DFT results

BLYP gives ZrSiC2 (#160) (in the unit cell of TiSiC2) a hole eff. mass (directional harmonic avg.) of 0.701 m_0. PBEsol predicts that Mg2CdZnO4 (magnesium cadmium zinc oxide) (#6) ((001) in-plane biaxial strain of +1%) (remark: without LO-TO splitting) has a highest optical phonon frequency at Γ of 572 1/cm. PBE gives intermetallic W2IrAg (#25) (pressure: 3 GPa) a cell parameter a of 2.774 Å, a cell parameter along the b axis of 4.519 Å, a cell length c of 4.947 Å, a density of 17.88 g/cm^3, an average nearest-neighbour interatomic distance of 2.771 Å and a d_min(Ir–first shell) of 2.774 Å. SevenNet-l3i5 (machine-learned potential) gives cubic perovskite SrZrO3 a formation enthalpy of -3.19 eV/atom. Experimentally, SrZrO3 (Pnma) has a formation enthalpy of -1767.3 kJ/mol (298 K).